Co<sub>4</sub>B<sub>3</sub> [C2/c]
functional: GGA-PBEsol
shortest distance from Co to its first shell of neighbours: 1.979 Å
longest distance from Co to its first shell of neighbours: 2.226 Å

Pt2SSe3 [P2/m]
functional: GGA-PBE
remark: doubtful: it includes the strain energy of another functional's geometry
energy relative to the P21/m order: 1.422 meV/atom

GaAl<sub>3</sub>P<sub>2</sub>As<sub>2</sub> [Pm], [001] axis strained uniaxially by +0.8%
functional: HSE06@PBE
computed smallest direct gap: 2.017 eV

Ga5Al3N8 [Cm], +2.4% biaxial strain in the (001) plane, other dimensions held
functional: GGA-PBE
hole mass (harmonic mean over directions): 0.488 m_e
energy relative to the unstrained cell: 17.34 meV/atom
mean in-plane stress, positive in tension: 9.840 GPa